{"formula": "anatase (titania)", "case": "nearest-neighbor N_O–F_O pair, charge +1, spin 1/2, about Cs symmetry, nucleus: Ti with 4 O at 1.85 to 1.93 Å, 1 N at 2.00 Å and 1 F at 2.26 Å, 2.0 Å from the atom with the most spin", "xc": "DFT-HSE06", "remark": "this charge is never the stable one", "principal value of A(⁴⁷Ti) with the smallest magnitude [MHz]": 4.60, "intermediate-magnitude principal value of the ⁴⁷Ti hyperfine tensor [MHz]": 4.72, "largest-magnitude principal value of the ⁴⁷Ti hyperfine tensor [MHz]": 5.42, "core-polarization contribution to the ⁴⁷Ti isotropic hyperfine coupling [MHz]": -1.48}